DFT results

GGA-PBE gives Co$_3$NiSi$_8$ [Pm$\bar{3}$m] (-3% biaxial strain in the (110) plane) (remark: doubtful) an average DOS within approximately ±0.4 eV of the Fermi level of 0.282 states/eV per atom.

vdW-DF2 gives TiNb$_5$N$_6$ [P$\bar{6}$m2] an average DOS within approximately ±0.4 eV of the Fermi level of 0.319 states/eV per atom.

GGA-PBE gives Mo$_6$AgS$_8$ [R$\bar{3}$] (-0.75% uniaxial strain along [1-100]) (remark: doubtful) an average DOS within approximately ±0.4 eV of the Fermi level of 0.532 states/eV per atom.

GGA-PBE gives WRuS$_4$ [P2$_1$/c] (at 5 GPa) an average DOS within approximately ±0.4 eV of the Fermi level of 0.622 states/eV per atom.

revTPSS predicts that CdBi$_2$O$_6$ [P4$_2$/mnm] (on the lattice of ZnBi2O6) (remark: doubtful) has an average DOS within approximately ±0.4 eV of the Fermi level of 0.101 states/eV per atom.

r²SCAN gives Ba$_3$Au$_2$ [R$\bar{3}$] (at 1 GPa) an average DOS within approximately ±0.4 eV of the Fermi level of 0.841 states/eV per atom.

GGA-PBE predicts that Nb$_2$ZrMoO$_8$ [Pmm2] (-1.5% uniaxial strain along [010]) has an average DOS within approximately ±0.4 eV of the Fermi level of 0.826 states/eV per atom.

GGA-PBE gives Ti$_3$Rh$_5$ [Pbam] (+1.12% shear strain between [100] and [001]) an average DOS within approximately ±0.4 eV of the Fermi level of 0.541 states/eV per atom, an E$_{strain}$ of 0.561 meV atom⁻¹ and a τ of 1.091 GPa.

vdW-DF-cx predicts that Al4GaP7N12 [P3m1] has an average DOS within approximately ±0.4 eV of the Fermi level of 0.169 states/eV per atom.

GGA-PBEsol gives NbRu$_4$MoC$_6$ [P$\bar{6}$m2] (+4.5% uniaxial strain along [0001]) an average DOS within approximately ±0.4 eV of the Fermi level of 0.542 states/eV per atom, an E$_{strain}$ of 39.06 meV atom⁻¹ and a uniaxial normal stress (compression negative) of 28.16 GPa.

LDA gives Mn$_3$SnAs [R$\bar{3}$m] (remark: not the ground state) an average DOS within approximately ±0.4 eV of the Fermi level of 0.934 states/eV per atom and a maximum local spin moment of 2.559 μB.

GGA-PBEsol predicts that NiCo$_9$Al$_2$ [P$\bar{3}$m1] (at 2.5 GPa) has an average DOS within approximately ±0.4 eV of the Fermi level of 1.240 states/eV per atom, a spin polarization near E$_F$ of -66.49 % and a maximum local spin moment of 1.767 μB.